Simulation summary

| Compound | Case | Method | Remark | Result |
|---|---|---|---|---|
| isolated C⁰–Ne⁰ atom pair | b = 0 trajectory on the lowest electronic state found, as a function of relative translational energy | scalar-relativistic CCSD(T) | not checked against measurements | internuclear separation at closest approach for E = 1000 eV 0.2438 Å; internuclear separation at closest approach for E = 3000 eV 0.1331 Å |
| isolated N⁰–Hf⁰ atom pair | b = 0 trajectory on the lowest electronic state found, as a function of relative translational energy | scalar-relativistic CCSD(T) | not checked against measurements; lacks spin-orbit coupling, which matters here | internuclear separation at closest approach for E = 1 eV 1.337 Å; internuclear separation at closest approach for E = 3 eV 1.297 Å; internuclear separation at closest approach for E = 10 eV 1.198 Å; internuclear separation at closest approach for E = 30 eV 1.048 Å |
| an isolated pair of neutral Kr and Rb atoms | lowest electronic state found, head-on collision, by centre-of-mass energy | scalar-relativistic CCSD(T) | not checked against measurements | internuclear separation at closest approach for E = 1000 eV 0.627 Å; internuclear separation at closest approach for E = 3000 eV 0.4431 Å |
| isolated Sr⁰–Hg⁰ atom pair | b = 0 trajectory on the lowest electronic state found, as a function of relative translational energy | scalar-relativistic ωB97M-V | not checked against measurements | internuclear separation at closest approach for E = 1 eV 2.691 Å; internuclear separation at closest approach for E = 3 eV 2.331 Å; internuclear separation at closest approach for E = 10 eV 1.902 Å; internuclear separation at closest approach for E = 30 eV 1.554 Å; internuclear separation at closest approach for E = 100 eV 1.229 Å; internuclear separation at closest approach for E = 300 eV 0.973 Å |
| an isolated pair of neutral He and Hg atoms | lowest electronic state found, head-on collision, by centre-of-mass energy | scalar-relativistic MP2 | not checked against measurements | internuclear separation at closest approach for E = 1 eV 1.980 Å; internuclear separation at closest approach for E = 3 eV 1.617 Å; internuclear separation at closest approach for E = 10 eV 1.247 Å; internuclear separation at closest approach for E = 30 eV 0.961 Å; internuclear separation at closest approach for E = 100 eV 0.689 Å; internuclear separation at closest approach for E = 300 eV 0.486 Å |
| isolated Ge⁰–Lu⁰ atom pair | b = 0 trajectory on the lowest electronic state found, as a function of relative translational energy | scalar-relativistic PBE0 | not checked against measurements | internuclear separation at closest approach for E = 1 eV 1.977 Å; internuclear separation at closest approach for E = 3 eV 1.852 Å; internuclear separation at closest approach for E = 10 eV 1.634 Å; internuclear separation at closest approach for E = 30 eV 1.393 Å; internuclear separation at closest approach for E = 100 eV 1.122 Å; internuclear separation at closest approach for E = 300 eV 0.884 Å |
| isolated Na⁰–Ta⁰ atom pair | b = 0 trajectory on the lowest electronic state found, as a function of relative translational energy | scalar-relativistic r2SCAN | not checked against measurements | internuclear separation at closest approach for E = 300 eV 0.736 Å; internuclear separation at closest approach for E = 1000 eV 0.524 Å; internuclear separation at closest approach for E = 3000 eV 0.3603 Å |
| isolated Ir⁰–Au⁰ atom pair | b = 0 trajectory on the lowest electronic state found, as a function of relative translational energy | scalar-relativistic r2SCAN | not checked against measurements; lacks spin-orbit coupling, which matters here | internuclear separation at closest approach for E = 1 eV 1.962 Å; internuclear separation at closest approach for E = 3 eV 1.881 Å; internuclear separation at closest approach for E = 10 eV 1.718 Å; internuclear separation at closest approach for E = 30 eV 1.514 Å; internuclear separation at closest approach for E = 100 eV 1.258 Å |
| isolated He⁰–Re⁰ atom pair | b = 0 trajectory on the lowest electronic state found, as a function of relative translational energy | scalar-relativistic Hartree-Fock | not checked against measurements | internuclear separation at closest approach for E = 300 eV 0.4749 Å; internuclear separation at closest approach for E = 1000 eV 0.2991 Å; internuclear separation at closest approach for E = 3000 eV 0.1836 Å |
| isolated Rb⁰–Sn⁰ atom pair | b = 0 trajectory on the lowest electronic state found, as a function of relative translational energy | scalar-relativistic ωB97M-V | not checked against measurements | internuclear separation at closest approach for E = 1 eV 2.436 Å; internuclear separation at closest approach for E = 3 eV 2.195 Å; internuclear separation at closest approach for E = 10 eV 1.858 Å; internuclear separation at closest approach for E = 30 eV 1.544 Å; internuclear separation at closest approach for E = 100 eV 1.209 Å; internuclear separation at closest approach for E = 300 eV 0.936 Å |
| isolated Rb⁰–Nb⁰ atom pair | b = 0 trajectory on the lowest electronic state found, as a function of relative translational energy | scalar-relativistic r2SCAN | not checked against measurements | internuclear separation at closest approach for E = 1 eV 2.248 Å; internuclear separation at closest approach for E = 3 eV 2.042 Å; internuclear separation at closest approach for E = 10 eV 1.750 Å; internuclear separation at closest approach for E = 30 eV 1.475 Å; internuclear separation at closest approach for E = 100 eV 1.172 Å; internuclear separation at closest approach for E = 300 eV 0.905 Å |
| isolated Mo⁰–Ta⁰ atom pair | b = 0 trajectory on the lowest electronic state found, as a function of relative translational energy | scalar-relativistic PBE0 | not checked against measurements; lacks spin-orbit coupling, which matters here | internuclear separation at closest approach for E = 1 eV 1.687 Å; internuclear separation at closest approach for E = 3 eV 1.630 Å; internuclear separation at closest approach for E = 10 eV 1.513 Å; internuclear separation at closest approach for E = 30 eV 1.357 Å; internuclear separation at closest approach for E = 100 eV 1.143 Å |
| isolated Ar⁰–Pd⁰ atom pair | b = 0 trajectory on the lowest electronic state found, as a function of relative translational energy | scalar-relativistic PBE0 | not checked against measurements | internuclear separation at closest approach for E = 1000 eV 0.571 Å; internuclear separation at closest approach for E = 3000 eV 0.3898 Å |
| isolated C⁰–La⁰ atom pair | b = 0 trajectory on the lowest electronic state found, as a function of relative translational energy | scalar-relativistic PBE0 | not checked against measurements | internuclear separation at closest approach for E = 1000 eV 0.4385 Å; internuclear separation at closest approach for E = 3000 eV 0.2799 Å |
| isolated Al⁰–Te⁰ atom pair | b = 0 trajectory on the lowest electronic state found, as a function of relative translational energy | scalar-relativistic MP2 | not checked against measurements | internuclear separation at closest approach for E = 3000 eV 0.3667 Å |
| isolated F⁰–S⁰ atom pair | b = 0 trajectory on the lowest electronic state found, as a function of relative translational energy | scalar-relativistic CCSD(T) | not checked against measurements | internuclear separation at closest approach for E = 1 eV 1.231 Å; internuclear separation at closest approach for E = 3 eV 1.183 Å; internuclear separation at closest approach for E = 10 eV 1.078 Å; internuclear separation at closest approach for E = 30 eV 0.934 Å; internuclear separation at closest approach for E = 100 eV 0.746 Å; internuclear separation at closest approach for E = 300 eV 0.555 Å |
| isolated Se⁰–La⁰ atom pair | b = 0 trajectory on the lowest electronic state found, as a function of relative translational energy | scalar-relativistic Hartree-Fock | not checked against measurements | internuclear separation at closest approach for E = 1000 eV 0.685 Å; internuclear separation at closest approach for E = 3000 eV 0.4817 Å |
| isolated Si⁰–Fe⁰ atom pair | b = 0 trajectory on the lowest electronic state found, as a function of relative translational energy | scalar-relativistic Hartree-Fock | not checked against measurements | internuclear separation at closest approach for E = 1 eV 1.895 Å; internuclear separation at closest approach for E = 3 eV 1.743 Å; internuclear separation at closest approach for E = 10 eV 1.467 Å; internuclear separation at closest approach for E = 30 eV 1.171 Å; internuclear separation at closest approach for E = 100 eV 0.898 Å; internuclear separation at closest approach for E = 300 eV 0.676 Å |
| isolated Ni⁰–As⁰ atom pair | b = 0 trajectory on the lowest electronic state found, as a function of relative translational energy | scalar-relativistic PBE0 | not checked against measurements | internuclear separation at closest approach for E = 1000 eV 0.562 Å; internuclear separation at closest approach for E = 3000 eV 0.3923 Å |
| isolated He⁰–Ar⁰ atom pair | b = 0 trajectory on the lowest electronic state found, as a function of relative translational energy | scalar-relativistic LDA | the same calculation in r2SCAN missed its lab check on noble gases' repulsion below 80 eV | internuclear separation at closest approach for E = 1 eV 1.818 Å; internuclear separation at closest approach for E = 3 eV 1.541 Å; internuclear separation at closest approach for E = 10 eV 1.199 Å; internuclear separation at closest approach for E = 30 eV 0.847 Å; internuclear separation at closest approach for E = 100 eV 0.545 Å; internuclear separation at closest approach for E = 300 eV 0.3579 Å |
| isolated N⁰–Ni⁰ atom pair | b = 0 trajectory on the lowest electronic state found, as a function of relative translational energy | scalar-relativistic MP2 | not checked against measurements; far from CCSD(T), as second order isn't enough | internuclear separation at closest approach for E = 1 eV 1.209 Å; internuclear separation at closest approach for E = 3 eV 1.171 Å |
| an isolated pair of neutral S and Cr atoms | lowest electronic state found, head-on collision, by centre-of-mass energy | scalar-relativistic ωB97M-V | not checked against measurements | internuclear separation at closest approach for E = 1 eV 1.602 Å; internuclear separation at closest approach for E = 3 eV 1.526 Å; internuclear separation at closest approach for E = 10 eV 1.371 Å; internuclear separation at closest approach for E = 30 eV 1.166 Å; internuclear separation at closest approach for E = 100 eV 0.908 Å; internuclear separation at closest approach for E = 300 eV 0.693 Å |
| isolated Sr⁰–Tc⁰ atom pair | b = 0 trajectory on the lowest electronic state found, as a function of relative translational energy | scalar-relativistic MP2 | not checked against measurements; far from CCSD(T), as second order isn't enough | internuclear separation at closest approach for E = 10 eV 1.604 Å |
| isolated O⁰–As⁰ atom pair | b = 0 trajectory on the lowest electronic state found, as a function of relative translational energy | scalar-relativistic PBE0 | not checked against measurements | internuclear separation at closest approach for E = 1 eV 1.276 Å; internuclear separation at closest approach for E = 3 eV 1.239 Å; internuclear separation at closest approach for E = 10 eV 1.150 Å; internuclear separation at closest approach for E = 30 eV 1.015 Å; internuclear separation at closest approach for E = 100 eV 0.818 Å; internuclear separation at closest approach for E = 300 eV 0.603 Å |